First-principles data

We ran r²SCAN on Nd2O2S (space group P-3m1) and found that its conduction-band Fröhlich electron–phonon coupling constant is 1.67, its stabilisation energy of the electron polaron is 95 meV, its polaronic electron mass is 0.89 m0, its Frohlich coupling strength for holes is 2.46, its hole polaron binding energy is 142 meV and its m* (hole polaron) is 2.5 m0. We ran r2SCAN+rVV10 and r2SCAN on Mg3GeTe4 (space group I-42m) and found that its conduction-band Fröhlich electron–phonon coupling constant is 0.986, its stabilisation energy of the electron polaron is 23 meV, its polaronic electron mass is 0.60 m0 and its mean polar LO phonon energy is 22 meV.